DFT (r2SCAN) predicts that the (101) face of Ho2 Mg3 Ni2 (space group Cmmm) (without spin polarization) has a WF of 3.63 eV.
DFT (r2SCAN) gives the (104) surface of Nb5W3 (space group P4/mmm) a WF of 4.66 eV.
DFT (r2SCAN) gives the (110) face of inverse Heusler Fe2CoAl a WF of 4.72 eV.
DFT (r2SCAN) gives the (010) face of Ni2 Pd1 Sc6 (space group Immm) (without spin polarization) a WF of 2.94 eV.
DFT (r2SCAN) predicts that the (001) face of Sb1 Ta1 Zr1 (space group I4/mmm) has a WF of 3.19 eV.
DFT (r2SCAN) gives the (010) face of Ga1 Te1 Y2 (space group Cmcm) a WF of 3.54 eV.
DFT (r2SCAN) gives the (100) surface of GdPd5Al2 (space group I4/mmm) a WF of 4.27 eV.
DFT (r2SCAN) predicts that the (111) surface of Os3Sn7 (space group Im-3m) has a WF of 4.37 eV.
DFT (r2SCAN) gives the (110) face of Te4 Y5 Zn1 (space group I4/m) a WF of 3.18 eV.
DFT (r2SCAN) predicts that the (110) surface of Ti3TlN (space group Pm-3m) has a WF of 3.67 eV.
r2SCAN+rVV10 predicts that the (011) face of Ba3 Bi4 Li4 (space group Immm) has a WF of 3.47 eV.
DFT (r2SCAN) predicts that the (110) surface of La3Si2O (space group C2/c) has a WF of 1.90 eV.
DFT (r2SCAN) predicts that the (0001) face of Ge3 V5 (space group P63/mcm) has a WF of 3.67 eV.
DFT (r2SCAN) predicts that the (01-18) surface of Ho3S2 (space group R-3m) has a WF of 2.78 eV.
DFT (r2SCAN) predicts that the (01-13) surface of Ti3Ta2C4 (space group P-3m1) has a WF of 4.39 eV.
DFT (r2SCAN) gives the (111) face of Al2 B1 Ir6 (space group Fm-3m) a WF of 5.38 eV.
DFT (r2SCAN) gives the (20-1) face of Ga3 Li1 Mg3 (space group C2/m) a WF of 3.38 eV.
DFT (r2SCAN) predicts that the (10-11) face of D88 pentatitanium trisilicide has a WF of 3.55 eV. In experiments on Ti5Si3 (P63/mcm), the work function is 3.71 eV.
DFT (r2SCAN) predicts that the (112) surface of TaW3 (space group Immm) has a WF of 4.77 eV.
DFT (r2SCAN) gives the (103) face of H2 Sm2 Tl1 (space group I4/mmm) a WF of 3.34 eV.
DFT (r2SCAN) predicts that the (11-20) face of Mg1 Pd2 Sn2 (space group P-3m1) has a WF of 4.28 eV.
DFT (r2SCAN) predicts that the (041) face of C1 In2 Th3 (space group Cmmm) has a WF of 3.15 eV.
r2SCAN+rVV10 predicts that the (10-1) face of Hf2 N3 Sc1 (space group C2/m) has a WF of 1.95 eV.
DFT (r2SCAN) predicts that the (20-1) surface of Mg3NiSi3 (space group C2/m) (no spin) has a WF of 3.34 eV.
DFT (r2SCAN) gives the (001) face of Sc5 Tc1 (space group C2/m) a WF of 3.09 eV.
DFT (r2SCAN) gives the (11-22) surface of Nb2Ni3Ga (space group P63/mmc) a WF of 4.43 eV.
DFT (r2SCAN) gives the (001) face of Co5 Mg1 Ti4 (space group P4/mmm) a WF of 3.26 eV.
DFT (r2SCAN) predicts that the (111) surface of SrPd2Ga2 (space group P4/nmm) has a WF of 3.57 eV.
DFT (r2SCAN) predicts that the (102) face of Mo1 Ta5 (space group P4/mmm) has a WF of 4.44 eV.
DFT (r2SCAN) predicts that the (111) face of Co3 Sn7 (space group Im-3m) (without spin polarization) has a WF of 4.24 eV.
DFT (r2SCAN) predicts that the (20-21) face of Ag2 Al3 Ca1 (space group P6/mmm) has a WF of 3.94 eV.
DFT (r2SCAN) gives the (10-16) surface of Nb4W2Mo3 (space group P-3m1) a WF of 3.90 eV.